We ran a collision-limit estimate on ωB97M(2)//PBE0-D3(BJ) with Lindemann falloff on the gas-phase reaction Ir(MeCp)(cod) → Ir(cyclo[CH2CH2CHCHCH2CHCHCH])(MeCp) + H (cod: 1,5-cyclooctadiene) (remark: not checked against measurements) and found that its log10 of the upper limit to the rate constant in s⁻¹ at 300 °C in 100 Pa of N2 is -18.0.